With r²SCAN, we obtain for CeCm<sub>5</sub>N<sub>6</sub> (C2/m) a volume per atom of 15.9 Å³ per atom.
Calculations on LiV2O5 (Pmn21) with r²SCAN+U yield a calculated smallest direct gap of 1.41 eV.